First-principles data

wurtzite aluminium nitride, selenium on the nitrogen site (Se_{N}), charge 0, spin 1/2, about Cs symmetry, nucleus: Se with 4 Al at 2.28 to 2.36 Å, part of the defect, 2.36 Å from the atom with the most spin by HSE06 hybrid DFT (remark: the isotropic part lacks core polarization; in a test radical the isotropic part was over 25% off the all-electron value) → principal value of A(⁷⁷Se) with the smallest absolute value -3.14 MHz, principal value of A(⁷⁷Se) of intermediate magnitude -4.04 MHz, selenium-77 hyperfine interaction tensor eigenvalue with the largest absolute value -4.13 MHz